Computed values

LaScO3 (space group P3m1) by DFT-PBEsol → unit cell dimension c 5.779 Å, mass per unit volume 5.682 g/cm³, average distance between Sc and its 4 nearest neighbours 2.098 Å; vs lab value: LaScO3 (perovskite, Pnma): density = 5.786 g/cm³ (from unit-cell volume)
trigonal Te (space group P3221), under +1% of biaxial strain in the (0001) plane by PBE+D3(BJ) (remark: doubtful: the k-mesh, or the interpolation on it, may be too coarse) → unit cell dimension c 6.010 Å; vs lab value: unstrained Te (hexagonal, helical chains, P3121): a = 4.45, c = 5.95 Å (295 K)